Simulation summary

| Crystal | Symmetry | System | Theory | Result |
|---|---|---|---|---|
| N4W2Zr | Pnnm | - | r²SCAN | energy of formation -1.07 eV/atom |
| AsLiNiO4 | Imma | (010) slab | r2SCAN+U | surface energy 1.28 J/m2 |